With r²SCAN, we obtain for MnCaF4 (I41/a, no. 88) a formation energy of -3.5 eV per atom.
With r2SCAN+U, we obtain for VTi2Ni4Cu7O14 (C2/m, no. 12) a formation energy of -1.6 eV per atom.
With r2SCAN+rVV10, we obtain for W4Sn3S11 (P-3, no. 147) a formation energy of -0.7 eV per atom.
With r²SCAN, we obtain for CuW3Ti (P4/nmm, no. 129) a formation energy of -0.1 eV per atom.